Simulation summary

1. hexagonal tantalum nitride (TaN) (space group P-6m2, No. 187), random distribution of C on the N sublattice, c = 11.8/100 per lattice site, or 24% relative to N sites only: DFT-PBEsol root mean square deviation (RMSD) of atomic positions from the lattice sites 0.02 Å, largest principal strain against the perfect crystal at equal volume (in any cell, uncertain by up to 2 points) 0.8 %
2. α-cristobalite SiO2(101) with 4.9 single silanols per nm², etch step (*CH2)(*O)2SiF + H(g) → (*O)2SiF• + *CH3 (H• breaking the Si-C back bond, from the C side; CH2 in place of one of the site's O neighbours), 1.63 nm² cell: r2SCAN+rVV10 zero-point vibrational energy correction to the barrier from the adsorbed state 0.06 eV, zero-point energy correction to the transition-state energy, relative to the separated reactants 0.09 eV, ZPE correction to E_ads before reaction 0.03 eV
3. H2S adsorbed on Ge(100)-(2×1), with one SH and one H on each dimer, and every SH on the same side of the row, coverage 0.78 per nm², intact: r2SCAN+rVV10 (remark: not checked against measurements) Ead (negative values indicate attraction to the surface) -0.26 eV
4. cubic niobium (Nb) (space group Im-3m, No. 229), C(i), most favorable site, C 6-fold coordinated to Nb, μ_C referenced to CH4 consumed and H2 formed: RPBE on rescaled r2SCAN geometries (remark: the same calculation in r2SCAN missed its lab check on heats of solution) solution energy without ZPE correction 0.53 eV, impurity solution energy after r2SCAN zero-point correction -0.01 eV
5. free-standing monolayer phosphorene with an C adatom: rev-vdW-DF2 (remark: the same atoms are lower as another defect; not checked against measurements) binding energy of the free neutral atom to the sheet (positive if bound) 4.85 eV
6. cubic copper (Cu) (space group Fm-3m, No. 225): RPBE on rescaled r2SCAN geometries (remark: not checked against measurements) bulk Sharvin conductance per unit area in the [111] direction at 300 K 1.06 ×10¹⁵ S/m²
7. gas-phase reaction cod → cyclo[CH2CHCHCH2CHCHCHCH] + H2, cod: 1,5-cyclooctadiene: rev-vdW-DF2//PBE0-D3(BJ) (remark: the same calculation in ωB97M-V missed its lab check on main-group barriers) one-step enthalpy of activation, 298 K 233.0 kJ/mol
8. process YI3(g) + e⁻ → YI2(g) + I⁺(g) + 2e⁻: CCSD(T)//ωB97X-D3(BJ) (remark: not checked against measurements; includes a large, rough spin-orbit shift) thermochemical threshold Eth(0 K) 14.12 eV
9. the aqueous oxidation of the Si-Si bond of SiH(OH)2-SiH3 (a cluster model of silicon) by peracetic acid, 3 further explicit waters, etchant at 1 mol/L, multistep oxidation: r2SCAN-D4/SMD//B3LYP-D4 (remark: this method missed its lab check; the change with temperature is unreliable) log10(k_Eyring/s⁻¹) per bond at 80 °C with 1 mol/L etchant 4.2
10. gas-phase reaction Si(CH3)3(N(CH3)2) + SiF(OSiH3)3 → SiF(CH3)3 + Si(OSiH3)3(N(CH3)2), second reactant: a molecular model of a fluoride; surface modeled: silica: transition-state theory with Eckart tunneling on PBE0-D3(BJ)//ωB97X-D3(BJ) (remark: not checked against measurements) log10 k_HPL at 100 °C (k in cm³/molecule/s) -29.9, log10 k_HPL at 200 °C (k in cm³/molecule/s) -27.4, log10 k_HPL at 300 °C (k in cm³/molecule/s) -25.7, log10 k_HPL at 400 °C (k in cm³/molecule/s) -24.4
11. surface reaction CH3CHCH2(a) → CH2CHCH2(a) + H(a) over CoSi2(110): non-spin-polarized r2SCAN+rVV10//rev-vdW-DF2 (remark: the same calculation in rev-vdW-DF2 missed its lab check; these minima needn't be the lowest) ΔE‡_fwd relative to the local minimum adjoining the TS on the reactant side 0.113 eV, reverse activation barrier from the local minimum immediately after the transition state 0.223 eV
12. AlH2(a) → AlH(a) + H(a) on IrAl(110)-Al/Ir: harmonic transition-state theory on rev-vdW-DF2 (remark: this method missed its lab check on barriers; a bond is so stretched that an adsorbate may be little more than its pieces) decadic logarithm of the forward rate coefficient in s⁻¹ at 200 °C 11.9, decadic logarithm of the forward rate coefficient in s⁻¹ at 300 °C 12.2, decadic logarithm of the forward rate coefficient in s⁻¹ at 400 °C 12.3
13. gas-phase reaction InMe3(OH2) → InMe3 + H2O: a collision-limit estimate on ωB97M-V//PBE0-D3(BJ) (remark: not checked against measurements; at the collision or kT/h limit) common logarithm of an upper bound on the high-pressure-limit rate constant in s⁻¹ at 400 °C 13.1
14. wz-ZnO with a cation-site Cd concentration of 16.7%, fully relaxed, single Zn40Cd8O48 SQS: DFT (LDA) (remark: not checked against measurements; the gap is narrow, which makes responses unsure) static dielectric constant perpendicular to c at fixed strain 10.52, c-axis static dielectric constant, strain-clamped 11.18
15. gas-phase dissociation TiCpCl3⁻ → TiCpCl2⁻ + Cl: ωB97M-V//ωB97X-D3(BJ) (remark: not checked against measurements) 0 K dissociation energy 4.25 eV
16. gaseous Ge(O)H⁻, singlet, anion of: hydridooxogermanium: ωB97X-D3(BJ) zero-point vibrational energy 0.190 eV
17. amorphous In-Zn oxide (In:Zn = 1:3), O atom (of a hydroxyl; neighbours Zn at 2.03 Å (which has 4 O), Zn at 2.04 Å (4 O), Zn at 2.09 Å (4 O); H at 1.003 Å; 1.0 Å from the defect) at interstitial H (charge +1; as a hydroxyl; nearest metals Zn at 2.3 Å, Zn at 2.4 Å, Zn at 2.4 Å, Zn at 2.6 Å and Zn at 2.6 Å), 1 eV broadening, energy scale calibrated to ZnO's measured peak: r2SCAN with a full core hole (remark: such values missed their lab check; a learned potential made the glass) oxygen K-edge XAS onset (0.25 Mb cross-section threshold) 533.67 eV, O K-edge XAS centroid (528–548 eV) 539.49 eV, O K-edge absorption peak energy (single peak) 539.1 eV
18. clean tungsten (110) surface, tetrakis(dimethylamido)hafnium adsorbed on a full inhibitor layer of pyrrole (bound by pyrrole → C4H4N* + ½ H2; 4.7 per nm²), less one molecule per cell,, surface cell area 1.48 nm², p = 10 Pa: transition-state theory on r2SCAN+rVV10 (remark: not checked against measurements; with estimated vibrations) lg θeq for molecular adsorption at 250 °C, with no reactions considered -4.7
19. C2H5* → C2H4* + H* on Ru(10-11): harmonic transition-state theory on RPBE//rev-vdW-DF2 decadic logarithm of the forward rate coefficient in s⁻¹ at 200 °C 10.1, decadic logarithm of the forward rate coefficient in s⁻¹ at 300 °C 10.6, decadic logarithm of the forward rate coefficient in s⁻¹ at 400 °C 10.9, log10 of the reverse rate coefficient in s⁻¹ per surface site at 300 °C, for unit coverages of the reacting species 7.4
20. gaseous Ta(CH2Ph)Cl4⁺, doublet, cation of: (benzyl)tetrachlorotantalum: ωB97X-D3(BJ) largest ∠Cl–Ta–Cl 145 °
21. monoclinic Pb2P3O10 (space group Cm, No. 8), at the r2SCAN equilibrium geometry, lattice constants ordered c < a < b: DFT-r2SCAN average Fermi velocity 1.89 ×10⁵ m/s
22. Si3H8* + F* → SiH3SiH2SiH2* + HF* on the Si-terminated PtSi(011) surface (b < a < c): RPBE//rev-vdW-DF2 (remark: only an estimate, as no saddle converged) ΔE‡ from the separately adsorbed reactants 1.92 eV
23. O-vacancy defect near the interface of an amorphous HfO2 film on amorphous Al2O3, 1.7 Å from interface 2 in a-HfO2, coordinated by 1 Al and 2 Hf: DFT-r2SCAN (remark: one site in one model; the glass itself may hold the carrier; not converged with the cell's size; the same calculation in HSE06 missed its lab check) (0/-1) charge transition level above the a-HfO2 VBM 4.01 eV
24. freestanding (010)-oriented HfO2 thin film 6 cation layers thick, cut from the ferroelectric orthorhombic Pca2_1 phase, polar axis: c, in-plane lattice: relaxed, reference area: as cut, adsorbates: none: HSE06 on r2SCAN+rVV10 geometries (remark: not checked against measurements) surface formation energy (mean of both faces) 1.91 J m⁻², energy difference E − Em (m: bulk monoclinic P21/c phase) 594.7 meV per cation, E(parent bulk) − E(monoclinic P21/c bulk) 72.4 meV per cation, abs(E_vac(top face) − E_vac(bottom face)) 0.00 eV
25. coherently strained V on Co(0001): RPBE (remark: the same calculation in r2SCAN+rVV10 missed its lab check on wetting; a layer relaxed to another structure in this method) burial energy per atom of the first monolayer, below the substrate's top layer -0.30 eV
26. clean (110) surface of RuAl, surface Ru atom (bonded to 6 Al and 4 Ru, and to F of the adsorbate; level with the adsorbate-free surface's top heavy atom; one of 3 alike) beside reacted SF4 (split into FS (on Ru), F (on Al) and 2 × F (on Al and Ru)), adsorption density 1.00 nm⁻²: r2SCAN ΔSCF on r2SCAN+rVV10 geometries (remark: its lab check passed, but had no case like this; its calibration, in a metal, may not carry over; other products may be lower) Ru 3d5/2 binding energy (referenced to the Fermi level, calibrated to one measured line) 278.47 eV
27. gaseous TiF3Cl, name: chlorotrifluorotitanium: r2SCAN-D4//ωB97X-D3(BJ) (remark: not checked against measurements) first adiabatic ionization energy 12.06 eV, EA_v 0.74 eV, adiabatic EA 1.58 eV, VDE (anion) 2.27 eV
28. Rh/h-BN (one Rh atom, pristine unsupported monolayer): HSE06+rVV10 on r2SCAN+rVV10 geometries (remark: not checked against measurements) cross-layer diffusion barrier starting at the landing site 6.37 eV
29. low-density amorphous InGaZnO4 (5.24 g/cm³), Ga atom (with a share of the trapped electrons; neighbours O at 1.91, 1.92 and 1.94 Å; nearest metal Zn at 2.51 Å; 1.72 Å from the defect) at an O vacancy holding one H (charge -1; as H on metal; the missing O was bonded to 1 Ga and 2 Zn; nearest metals Zn at 1.6 Å, Ga at 1.7 Å, Zn at 2.1 Å, Zn at 2.8 Å and Zn at 3.7 Å): DFT-r2SCAN (remark: not checked against measurements; a learned potential made the glass; it may ionize in a larger cell; metals trap two of the electrons, and in HSE06 such forms are almost never as stable as charge +1; without the cell's charged background, about 0.2 eV higher per unit of positive charge; with the core hole its sign may differ) initial-state contribution to the Ga 1s binding energy shift from the average over Ga atoms in the defect-free film -0.19 eV, initial-state chemical shift of the Ga 1s XPS binding energy from the same atom's defect-free value -0.10 eV
30. monoclinic (P21/c) HfO2 with In on 3.12% of the cation sites and Ta on 3.12% of the cation sites, stress-free, one quasi-random Hf30InTaO64 cell: DFT-HSE06 direction-averaged clamped-strain static permittivity 17.2, minimum principal static dielectric constant (clamped, constant strain) 14.5, intermediate principal component of the static permittivity tensor (clamped) 17.7, greatest principal value of the static relative permittivity tensor at zero strain change 19.5
31. SiO2/Si(111), O atom (bonded to 1 H at 0.96 Å and 1 Si at 1.62 Å with an angle of 118°; 4.5 Å into the amorphous SiO2 from the interface) in a stack: DFT-HSE06 (remark: one small model of the interface) IAO atomic charge of oxygen in the electronic ground state -0.85 e
32. SnO2 (P42/mnm) with Cl on 2.08% of the O sites (1.1×10²¹ cm⁻³), periodic array of neutral dopants, at the undoped r2SCAN lattice, site symmetry mm2, no spin-orbit coupling: HSE06 on r2SCAN geometries (remark: not checked against measurements) calculated EC − EV of the undoped host 2.828 eV